Computed values

| formula | space group | system | functional | remark | result |
|---|---|---|---|---|---|
| corundum (Al2O3) | - | point defect Pt_{Al}, 1×10²⁰ cm⁻³ defects in the -3 charge state, Pt displaced from the lattice site on relaxation, without phonon–carrier scattering | r2SCAN + T-matrix and Boltzmann transport | this method missed its lab check on dopants that give free carriers | average phonon-defect scattering rate at 2 THz due to the mass difference only 5.0 ns⁻¹; average phonon-defect scattering rate at 3 THz due to the mass difference only 91 ns⁻¹; average phonon-defect scattering rate at 4 THz due to the mass difference only 570 ns⁻¹; average phonon-defect scattering rate at 6 THz due to the mass difference only 82 ns⁻¹; average phonon-defect scattering rate at 8 THz due to the mass difference only 69 ns⁻¹; average phonon-defect scattering rate at 12 THz due to the mass difference only 43 ns⁻¹ |
| MgO | Fm-3m | B on O's site, neutral, 3 unpaired electrons, 1e20 defects/cm³ | PBEsol (partly with r2SCAN force constants) + T-matrix and Boltzmann transport | the same calculation in r2SCAN missed its lab check; leaves out scattering by the defect's spin or reorientation | average phonon-defect scattering rate at 2 THz due to the mass difference only 0.0040 ns⁻¹; average phonon-defect scattering rate at 3 THz due to the mass difference only 0.019 ns⁻¹; average phonon-defect scattering rate at 4 THz due to the mass difference only 0.056 ns⁻¹; average phonon-defect scattering rate at 6 THz due to the mass difference only 0.22 ns⁻¹; average phonon-defect scattering rate at 8 THz due to the mass difference only 0.32 ns⁻¹; average phonon-defect scattering rate at 12 THz due to the mass difference only 12 ns⁻¹ |
| monoclinic HfO2 | - | point defect B_{Hf}, q = +3, B relaxed into a vacancy–B_i-like complex, phonon–electron scattering omitted, n_def = 1 × 10^20 cm^-3 | PBEsol (partly with r2SCAN force constants) + T-matrix and Boltzmann transport | the same calculation in r2SCAN missed its lab check on dopants that give free carriers; the host's anharmonic force constants fit less well than usual | average phonon-defect scattering rate at 1.5 THz due to the mass difference only 0.91 ns⁻¹; average phonon-defect scattering rate at 2 THz due to the mass difference only 2.7 ns⁻¹; average phonon-defect scattering rate at 3 THz due to the mass difference only 14 ns⁻¹; average phonon-defect scattering rate at 4 THz due to the mass difference only 39 ns⁻¹; average phonon-defect scattering rate at 6 THz due to the mass difference only 52 ns⁻¹; average phonon-defect scattering rate at 8 THz due to the mass difference only 16 ns⁻¹ |
| 3C-SiC | - | point defect Mg_{C}, charge state +1, 1 unpaired electron, off-center Mg, resembling a vacancy-interstitial pair, phonon-carrier scattering neglected, defect concentration 1×10²⁰ cm⁻³ | HSE06 (partly with r2SCAN force constants) + T-matrix and Boltzmann transport | the same calculation in r2SCAN missed its lab check on dopants that give free carriers; leaves out scattering by the defect's spin or reorientation; rough, as its electronic state depends on the k-points | average phonon-defect scattering rate at 2 THz due to the mass difference only 0.013 ns⁻¹; average phonon-defect scattering rate at 3 THz due to the mass difference only 0.070 ns⁻¹; average phonon-defect scattering rate at 4 THz due to the mass difference only 0.25 ns⁻¹; average phonon-defect scattering rate at 6 THz due to the mass difference only 1.7 ns⁻¹; average phonon-defect scattering rate at 8 THz due to the mass difference only 9.1 ns⁻¹; average phonon-defect scattering rate at 12 THz due to the mass difference only 7.7 ns⁻¹ |
| ZB InAs | - | point defect Cd_{In}, q = -1, n_def = 1 × 10²⁰ cm⁻³, no scattering by free carriers | r2SCAN + T-matrix and Boltzmann transport | this method missed its lab check on dopants that give free carriers; the host's gap nearly or wholly closes in this functional | average phonon-defect scattering rate at 0.5 THz due to the mass difference only 2.9e-05 ns⁻¹; average phonon-defect scattering rate at 1 THz due to the mass difference only 0.00087 ns⁻¹; average phonon-defect scattering rate at 1.5 THz due to the mass difference only 0.020 ns⁻¹; average phonon-defect scattering rate at 2 THz due to the mass difference only 0.022 ns⁻¹ |
| wurtzite InN | P6_3mc, no. 186 | point defect Hf_{In}, q = +1, n_def = 1 × 10²⁰ cm⁻³, no scattering by free carriers | r2SCAN + T-matrix and Boltzmann transport | this method missed its lab check on dopants that give free carriers | average phonon-defect scattering rate at 0.5 THz due to the mass difference only 0.0064 ns⁻¹; average phonon-defect scattering rate at 1 THz due to the mass difference only 0.12 ns⁻¹; average phonon-defect scattering rate at 1.5 THz due to the mass difference only 0.79 ns⁻¹; average phonon-defect scattering rate at 2 THz due to the mass difference only 4.4 ns⁻¹; average phonon-defect scattering rate at 3 THz due to the mass difference only 17 ns⁻¹; average phonon-defect scattering rate at 4 THz due to the mass difference only 13 ns⁻¹ |